Simulation summary

Compound, Symmetry, Functional, Remark, Enthalpy of mixing ΔH_mix from the Fd-3m end members CuCo2S4 and NiCo2S4 [meV atom⁻¹]
Co4 Cu1 Ni1 S8, F-43m, MS2, doubtful: it includes the strain energy of another functional's geometry, 2.668